With DFT-PBEsol, we obtain for ordered Sr1.5Ca2.5RuN4 in P1, triclinic a calculated electronic band gap of 0.00 eV.